Computed values

r2SCAN+rVV10 run on pseudomorphic Cu on Al(100), 1 monolayer finished: work function = 4.33 eV, shortest distance from the first layer to substrate Al = 2.49 Å, magnitude of the top layer's Hirshfeld spin moment per atom = 0.00 μB, top layer's d-band centre relative to the Fermi level = -3.15 eV
optB88-vdW//rev-vdW-DF2 run on decomposition of Al(CH3)* to Al* + CH3* over W(110) (remark: the same calculation in rev-vdW-DF2 missed its lab check; no saddle, as the path falls straight to the products) finished: energy of the proposed path's top above the adsorbed reactant = 0.73 eV
a collision-limit estimate on r2SCAN-D4//PBE0-D3(BJ) run on gas-phase reaction SrBr2 → SrBr + Br (remark: not checked against measurements) finished: log10 of an upper bound on the high-pressure rate constant in s⁻¹ (200 °C) = -30.9, log10 of an upper bound on the high-pressure rate constant in s⁻¹ (300 °C) = -22.8, log10 of an upper bound on the high-pressure rate constant in s⁻¹ (400 °C) = -17.1
transition-state theory on r2SCAN+rVV10 run on amorphous Si3N4 with surface densities of 4.3 NH2 and 4.3 NH per nm², reaction N-H* + SiCl4 → N-SiCl3* + HCl, 1.16 nm² supercell, gas pressure 10 Pa (remark: this method missed its lab check on sticking probabilities; includes a surface proton's move; its edge-sharing tetrahedra may be unusually reactive; one patch of a glass that a learned potential made; the adsorbed by-product has given its proton to another atom; the slab has a lower form) finished: log10 of the net rate per site in s⁻¹, ignoring competing reactions (150 °C) = 3.5, log10 of the net rate per site in s⁻¹, ignoring competing reactions (250 °C) = 2.9, log10 of the net rate per site in s⁻¹, ignoring competing reactions (350 °C) = 2.5, log10 of the net rate per site in s⁻¹, ignoring competing reactions (450 °C) = 2.2
HISS run on peroxide-type STH defect (q = +2) in a-InGaZnO (In/Ga/Zn = 10/1/1), on atoms within a few Å of an O site at the VBM, initially bonded to Zn (1.91 Å), In (2.09 Å) and In (2.11 Å) (remark: a learned potential made the glass; not checked against measurements, and a related check on crystals missed; one site in one model) finished: transition level below conduction band (+2/0) = 1.55 eV, transition level above valence band (+2/0) = 1.37 eV
PBE0-D3(BJ)//ωB97X-D3(BJ) run on gaseous TeCl(NEtMe), name: chloro(ethylmethylamido)tellurium (remark: not checked against measurements) finished: vertical ionization energy = 8.10 eV, vertical electron affinity = 0.26 eV, adiabatic electron affinity = 1.52 eV, anion vertical detachment energy = 2.84 eV
hybrid DFT (HSE06) run on IGZO (InGaZnO4) (space group P2/m, No. 10), Ga_i center, ordered cations, spin moment of 1 μB in the +2 charge state and 0 μB in the +1 charge state, with the +1 state in a metastable geometry (remark: one charge is never the lowest (negative U); the same atoms are lower as another defect; such energies were too low in their lab check) finished: vertical photoionization energy (electron release from charge +1) = 1.18 eV, vertical emission energy if radiative (hole capture at charge +1) = 1.84 eV
hybrid DFT (HSE06) run on 2H-aluminum nitride, N_i center, charge 0, spin 1/2, about Cs symmetry, nucleus: N with 1 N at 1.36 Å and 2 Al at 1.83 to 1.84 Å, part of the defect and with the most spin finished: principal ¹⁴N hyperfine value (smallest in size) = -11.6 MHz, principal ¹⁴N hyperfine value (middle in size) = -12.2 MHz, principal ¹⁴N hyperfine value (largest in size) = 83.8 MHz, core-polarization part of the isotropic ¹⁴N hyperfine coupling = -31.4 MHz
HSE06 on r2SCAN geometries run on amorphous phase of In-Ga-Zn-O with 2:2:1 cation stoichiometry, Ga atom (bonded to 5 O at 1.84 to 2.11 Å), pristine structure from quench run 5 (remark: such values missed their lab check; a learned potential made the glass; the sign means little, as η is near 1) finished: quadrupole coupling C_Q of ⁷¹Ga = 28.2 MHz
DFT (r2SCAN) run on amorphous ternary oxide containing gallium and zinc in a mole ratio of 1 to 5, Zn atom (neighbours O at 1.91, 1.96, 2.01 and 2.17 Å; nearest metal Zn at 2.94 Å; 3.06 Å from the defect) at interstitial H (charge 0; as H on metal; nearest metals Zn at 1.7 Å, Zn at 1.8 Å, Zn at 3.1 Å, Zn at 3.3 Å and Ga at 3.3 Å) (remark: a learned potential made the glass; the structure isn't a minimum in HSE06; the isotropic part lacks core polarization; this form is never the stable one in HSE06) finished: isotropic ⁶⁷Zn hyperfine coupling = -4.6 MHz, principal ⁶⁷Zn hyperfine value (smallest in size) = -3.5 MHz, principal ⁶⁷Zn hyperfine value (middle in size) = -4.9 MHz, principal ⁶⁷Zn hyperfine value (largest in size) = -5.5 MHz
scalar-relativistic r2SCAN run on an isolated pair of neutral Fe and Sr atoms, lowest electronic state found, classical scattering by the repulsive part of the potential, by centre-of-mass energy (remark: not checked against measurements) finished: momentum-transfer cross section (at 100 eV) = 3.66 Å², momentum-transfer cross section (at 300 eV) = 2.35 Å², momentum-transfer cross section (at 1000 eV) = 1.33 Å², momentum-transfer cross section (at 3000 eV) = 0.676 Å²
rev-vdW-DF2 run on SiHF3 adsorbed at the Ni-terminated (100) face of δ-Ni2Si, with axes b < a < c (remark: this method missed its lab check; some starts fell apart, so it may be short-lived) finished: adsorption energy (negative if bound) = -1.04 eV, formation energy (against HF(g), SiH4(g) and H2(g)) = -4.95 eV
r2SCAN+rVV10 run on β-ZrF4(100) with one ZrF4 adunit, ligand transfer F* + SiCl4 → Cl* + SiFCl3, which hands Cl to the added Zr atom (originally bonded to 6 F), 1.54 nm² supercell (remark: not checked against measurements) finished: adsorption energy before reaction (negative if bound) = -0.46 eV, reaction energy (from the separated reactants to the separated products) = -0.27 eV, reaction energy (from the separated reactants to the adsorbed products, before desorption) = -0.76 eV, desorption energy of the gaseous product = 0.49 eV
B2GP-PLYP-D3(BJ)//ωB97X-D3(BJ) run on the gas-phase dissociative ionization e⁻ + ScCl2(SMe) → ScCl2 + SMe⁺ + 2 e⁻ (remark: not checked against measurements) finished: thermochemical threshold energy at 0 K = 13.01 eV
optB88-vdW//rev-vdW-DF2 run on reaction SiN(CH3)2* → N(CH3)2* + Si* on Si-terminated C54-TiSi2(111) (remark: the same calculation in rev-vdW-DF2 missed its lab check; the surface itself rearranges) finished: activation barrier from the adsorbed reactant = 0.38 eV
DFT (r2SCAN) run on amorphous phase of In-Ga-Zn-O with 2:1:2 cation stoichiometry, Ga atom (bonded to 5 O; 3.49 Å from the defect) at an O vacancy holding two H (charge +2; as one H on metal and a hydroxyl; the missing O was bonded to 2 In, 1 Ga and 1 Zn; nearest metals Zn at 1.9 Å, In at 2.2 Å, Ga at 2.4 Å, In at 2.6 Å and Zn at 3.2 Å) (remark: not checked against measurements; a learned potential made the glass; without the cell's charged background, about 0.2 eV higher per unit of positive charge; with the core hole its sign may differ) finished: initial-state Ga 1s binding-energy shift (relative to its element's mean in the defect-free film) = 0.19 eV, initial-state Ga 1s binding-energy shift (relative to the same atom without the defect) = -0.01 eV